Computed values

PBEsol+SOC gives Gd$_{2}$MnFe$_{2}$ in Immm a density of states within about 0.2 eV of the Fermi level of 1.138 states/eV per atom, a largest spin moment on one atom of 6.864 μB and a largest orbital moment on one atom, in size of 0.022 μB.